Calculated properties

## HfZrO4 (space group Pc), N on O's site next to Sr on Hf's site, an ordered alloy, in its lowest form at each charge
DFT-r2SCAN results
remark: not checked against measurements
relaxation volume ΔV_rel of the 0 charge state: 16.7 Å3

## fluorite CaF2, lanthanum–vacancy defect pair (La_Ca–V_Ca), ground-state structure at each charge state q
DFT-HSE06 results
remark: not checked against measurements
trace of the relaxation volume tensor for q = -1, EF at the VBM: 21.4 Å3
relaxation volume (charge state -1, electron reservoir at the CBM): 9.2 Å3
(dE_f/dε_∥)_min over orientations, (001) biaxial strain, tension positive, q = -1, EF = E_VBM: -172 meV/%
(dE_f/dε_∥)_max over orientations, (001) biaxial strain, tension positive, q = -1, EF = E_VBM: -149 meV/%
rate of change of the formation energy with uniaxial-stress tensile strain along [110], q = -1, Fermi energy at the valence band edge, lowest value over orientations: -45 meV/%
max ∂E_form/∂ε for [110] uniaxial stress, tension positive, maximum taken over orientations, charge state q = -1, εF = VBM: -32 meV/%

## rhombohedral LaAlO3 (space group R-3c), Mg on Al's site next to N on O's site, in its lowest form at each charge
DD-r²SCAN results
remark: rough, as the host's stress is far from linear; not checked against measurements
trace of the relaxation volume tensor for q = +2, EF at the VBM: 17.5 Å3
relaxation volume (charge state +2, electron reservoir at the CBM): 14.9 Å3
∂E^f/∂ε_biax, (001) plane, tensile ε > 0, q = +2, EF = VBM: -441 meV/%
rate of change of the formation energy with uniaxial-stress tensile strain along [100], q = +2, Fermi energy at the valence band edge, lowest value over orientations: -154 meV/%
max ∂E_form/∂ε for [100] uniaxial stress, tension positive, maximum taken over orientations, charge state q = +2, εF = VBM: -45 meV/%

## monoclinic ZrO2 (space group P21/c), Ge on Zr's site next to La on Zr's site, in its lowest form at each charge
DFT-HSE06 results
remark: not checked against measurements
trace of the relaxation volume tensor for q = -1, EF at the VBM: 8.6 Å3
relaxation volume (charge state -1, electron reservoir at the CBM): 9.2 Å3
∂E^f/∂ε_biax, (001) plane, tensile ε > 0, q = -1, EF = VBM: -73 meV/%
slope of defect formation energy vs. tensile strain, uniaxial stress along [100], charge -1, Fermi level at the valence band edge: -82 meV/%

## sapphire (Al2O3), magnesium–zirconium defect pair (Mg_Al–Zr_Al), ground-state structure at each charge state q
DFT-HSE06 results
remark: not checked against measurements
trace of the relaxation volume tensor for q = -1, EF at the VBM: 16.8 Å3
relaxation volume (charge state -1, electron reservoir at the CBM): 8.6 Å3

## rock-salt NZr, silver–vacancy defect pair (Ag_Zr–V_Zr), in the lowest-lying minimum on its diffusion path
DFT-r2SCAN results
remark: a rival form or path lies close; not checked against measurements
relaxation volume ΔV_rel: -1.0 Å3

## 3C-Ag, platinum–vacancy pair (Pt_Ag–V_Ag), in the lowest-lying minimum on its diffusion path
DFT-r2SCAN results
remark: a rival form or path lies close; the same calculation in PBEsol missed its lab check
relaxation volume ΔV_rel: -8.5 Å3

## monoclinic HfO2 (space group P2_1/c, No. 14), barium–silicon defect pair (Ba_Hf–Si_Hf), ground-state structure at each charge state q
DFT-HSE06 results
remark: not checked against measurements
trace of the relaxation volume tensor for q = -2, EF at the VBM: 10.8 Å3
relaxation volume (charge state -2, electron reservoir at the CBM): 10.7 Å3
∂E^f/∂ε_biax, (001) plane, tensile ε > 0, q = -2, EF = VBM: -212 meV/%
slope of defect formation energy vs. tensile strain, uniaxial stress along [100], charge -2, Fermi level at the valence band edge: -157 meV/%